When Sc3VO6 (R3) is calculated with OFR2 (remark: doubtful: it includes the strain energy of another functional's geometry), the energy of mixing from V2O3 and Sc2O3 in the R-3c structure is 40.99 meV/atom.
When ScV<sub>3</sub>O<sub>6</sub> (R3, no. 146) is calculated with OFR2 (remark: doubtful: it includes the strain energy of another functional's geometry), the energy of mixing from V2O3 and Sc2O3 in the R-3c structure is 21.39 meV/atom.